Calculated properties

r²SCAN run on orthorhombic Sr3MnN3 [Cmcm], at 600 K finished: a-axis lattice thermal conductivity = 1.9 W/(m K), b-direction phonon thermal conductivity k_ph = 1.9 W/(m K), lattice thermal conductivity κ_l in the c direction = 2.3 W/(m K)
r²SCAN run on trigonal BaVTeO6 [P-31c], at 300 K finished: a-axis lattice thermal conductivity = 4.5 W/(m K), b-direction phonon thermal conductivity k_ph = 4.5 W/(m K), lattice thermal conductivity κ_l in the c direction = 2.6 W/(m K)
r²SCAN run on tetragonal IrTaO4 [I4_1md], at 300 K finished: a-axis lattice thermal conductivity = 14 W/(m K), b-direction phonon thermal conductivity k_ph = 14 W/(m K), lattice thermal conductivity κ_l in the c direction = 12 W/(m K)
r2SCAN+rVV10 run on Pd3V2S8 [P-3m1], at 300 K finished: a-axis lattice thermal conductivity = 2.9 W/(m K), b-direction phonon thermal conductivity k_ph = 2.9 W/(m K), lattice thermal conductivity κ_l in the c direction = 2.0 W/(m K)